{"compound": "Al3Zr", "space_group": "I4/mmm", "system": "0.2 at.% excess Al, D023 structure", "method": "PBEsol + transition-state theory with r2SCAN vibrations", "remark": "the same calculation in r2SCAN missed its lab check on diffusion in compounds; a lower path may exist", "Ea(Df.u., ⊥ c, 300 °C) for net transport of whole formula units, non-tracer [eV]": 3.56, "log10 of the mass-transport (not tracer) diffusion coefficient of whole formula units in cm²/s at 100 °C in the basal plane": -49.6, "log10 of the mass-transport (not tracer) diffusion coefficient of whole formula units in cm²/s at 300 °C in the basal plane": -33.1, "log10 of the mass-transport (not tracer) diffusion coefficient of whole formula units in cm²/s at 400 °C in the basal plane": -28.4}
{"compound": "rhodium silicide", "space_group": "P2₁3, #198", "system": "Si-rich by 0.2 at.%", "method": "RPBE + transition-state theory with r2SCAN vibrations", "remark": "the same calculation in r2SCAN missed its lab check on diffusion in compounds; a lower path may exist", "Arrhenius activation energy of the mass-transport diffusion coefficient of complete formula units (not a tracer coefficient) at 300 °C [eV]": 2.55, "common logarithm of the net-transport formula-unit diffusivity (not a tracer diffusivity) in cm²/s at 100 °C": -36.4, "common logarithm of the net-transport formula-unit diffusivity (not a tracer diffusivity) in cm²/s at 300 °C": -24.4, "common logarithm of the net-transport formula-unit diffusivity (not a tracer diffusivity) in cm²/s at 400 °C": -21.0}
{"compound": "Os₂Al₃", "space_group": "I4/mmm, #139", "system": "Al-rich by 0.2 at.%", "method": "r2SCAN + transition-state theory with r2SCAN vibrations", "remark": "this method missed its lab check on diffusion in compounds; uses lower magnetic states in which it wasn't relaxed; a lower path may exist", "activation energy for net-transport (non-tracer) diffusion of whole formula units along the c axis at 300 °C [eV]": 5.27, "log10 Dc of whole formula units (Dc in cm²/s, net transport along c, not tracer) at 100 °C": -70.6, "log10 Dc of whole formula units (Dc in cm²/s, net transport along c, not tracer) at 300 °C": -45.8, "log10 Dc of whole formula units (Dc in cm²/s, net transport along c, not tracer) at 400 °C": -38.9, "pre-exponential term of the formula-unit diffusion coefficient for net transport in the c direction (not a tracer diffusivity) [cm²/s]": 4, "c-axis activation volume for net diffusive transport of whole formula units (not tracer diffusion) [atomic volumes]": 1.19}